Simulation summary

- RbF2 (I4/mmm, tetragonal), keeping the CsF2 lattice: MS1 DOS within ~0.2 eV of EF 1.488 states/eV per atom, ⟨vF⟩ 1.078 10⁵ m/s
- AlYPAs (P3m1, trigonal): EV93 conduction-band effective mass 0.19 mₑ
- Cu2CaAs2 (P-3m1, trigonal): PET-OMat-S (machine-learned potential) (remark: doubtful: the cell is unstable against strain in DFT) C44 24.06 GPa, Poisson's ratio (Voigt–Reuss–Hill average) 0.318, longitudinal wave speed cL in a polycrystal 4.224 km/s, polycrystalline shear wave velocity 2.184 km/s, elastic-constant Debye temperature TD 270.2 K
- AlIn3P3Sb (Cm, monoclinic): r2SCAN+D3(BJ) atomic volume 26.0 Å³/atom